First-principles data

formula, case, theory, remark, thermodynamically stable charge state across the entire band gap of Si [e]
regular Si-Si bond with added H and F near the interface of SiO2 on Si(001) (model 3), 1.6 Å into the Si from interface 1, r2SCAN, one site in one model; shallow levels aren't counted; its depth differs with its charge, 0.00